DFT results

AuScSnTe3 (space group P21/m, no. 11)
functional: r²SCAN+rVV10 shifted to the HSE06 gap
refractive index at 589 nm (along b): 4.99
refractive index at 589 nm (at 43° from c): 5.23
refractive index at 589 nm (at 26° from a): 5.91

La3Al3Sn2 (space group Cmcm, no. 63)
functional: r2SCAN
field gradient Vzz (Sn): -9.73 ×10²¹ V/m²
field gradient's asymmetry (Sn): 0.60

C14H11BrN2O4 (space group P-1, no. 2)
functional: r²SCAN+rVV10
electron mass (at 9° from the normal to the ab plane): 4.0 m_e
electron mass (at 9° from a): 13 m_e
electron mass (at 2° from the normal to the ac plane): 17 m_e

BaSnOS (space group Pbcm, no. 57)
functional: r²SCAN+rVV10
field gradient Vzz (O): 5.80 ×10²¹ V/m²
field gradient's asymmetry (O): 0.73
quadrupole coupling size (O): 3.59 MHz
highest NQR line (O): 0.994 MHz
field gradient Vzz (S): 8.75 ×10²¹ V/m²
field gradient's asymmetry (S): 0.02

HfTa5B4 (space group P4/m, no. 83)
functional: r2SCAN
mean interband ε2 from 800 to 2500 nm: 28

Pd2PtAu8 (space group C2/m, no. 12)
functional: r2SCAN
remark: metallic, and in good metals electrons carry most of the heat
bulk over shear modulus: 4.98
longitudinal sound speed: 3.47 km/s
transverse sound speed: 1.38 km/s
mean sound speed: 1.56 km/s
Debye temperature: 182 K
minimum lattice thermal conductivity: 0.53 W/(m K)

Na2BaVSe4 (space group I-42m, no. 121)
functional: r²SCAN+rVV10
mean Bader charge (Na): 0.84 e
mean Bader charge (Ba): 1.48 e
mean Bader charge (V): 1.45 e
mean Bader charge (Se): -1.15 e

KScGeTe3 (space group P21/m, no. 11)
functional: r²SCAN+rVV10
electron mass (along b): 0.14 m_e
electron mass (along a): 1.4 m_e
electron mass (normal to the ab plane): 6.2 m_e